First-principles data

DFT (PBEsol) gives randomly placed Ar atoms on Cu sites in Cu [Fm-3m] (5.8 per 100 lattice sites) (remark: the lattice partly rebuilt itself on relaxing; a cell changed shape, which a film might not allow) a typical Ar–Ar NN distance of 2.85 angstrom, a typical d_NN(Ar→Cu) of 2.53 angstrom and a typical Cu–Cu NN distance of 2.44 angstrom.